isolated neutral Ni atom, most stable of the spin-unrestricted solutions obtained by scalar-relativistic r2SCAN (remark: depends on how its open shell is filled) -> highest occupied orbital energy -5.02 eV
amorphous HfO2 on amorphous In3GaZn2O8, In atom (bonded to 5 O at 2.09 to 2.18 Å; 1.5 Å into the amorphous In3GaZn2O8 from the interface) in a stack by PBEsol ΔSCF on HSE06 geometries (remark: atoms' shifts narrowly missed their lab check; one small model of the interface) -> core-level shift (CLS) of In 3d from its mean binding energy at interior sites of the amorphous In3GaZn2O8 0.02 eV, initial-state contribution to the In 3d core-level shift relative to the mean line inside the amorphous In3GaZn2O8 0.06 eV, final-state part of the In 3d CLS (vs. a-In3GaZn2O8 interior mean) -0.04 eV
substitutional As atom in the top layer of Cu(110) by rev-vdW-DF2 -> Δz of As from the topmost clean-surface atoms (positive outward) 0.19 angstrom, As off-centering distance 0.19 angstrom, minimum As–Cu interatomic distance 2.56 angstrom, As Bader charge -0.27 e, largest host-lattice atomic displacement u_max 0.04 angstrom
two H at a single O vacancy site in amorphous In Ga Zn oxide with In, Ga and Zn in the atomic ratio 10:1:1, site mean by HSE06 (relaxed in HSE06) (remark: a learned potential made the glass; not checked against measurements; a larger cell would probably lower r2SCAN's barrier at most sites) -> min. single-hop barrier (2 metal-bound H → H2, charge 0) 1.33 eV